Q: What does HSE06 on r2SCAN geometries give for an In atom (with a share of the trapped electrons; neighbours O at 2.14, 2.15, 2.30 and 2.46 Å; nearest metal In at 2.79 Å; 4.9 Å from the defect) at interstitial H (charge -1; as a hydroxyl; nearest metals In at 2.5 Å, Zn at 2.7 Å, Zn at 2.7 Å, Zn at 2.7 Å and Zn at 2.7 Å) in amorphous multicomponent oxide with In, Ga and Zn cations in a mole ratio of 1:1:4 (remark: such values missed their lab check, which had only other elements; a learned potential made the glass; metals trap two of the electrons, and in HSE06 such forms are almost never as stable as charge +1; includes a lasting rearrangement of the glass)?
A: The quadrupole coupling C_Q of ¹¹⁵In is 474 MHz and the field-gradient asymmetry η is 0.73.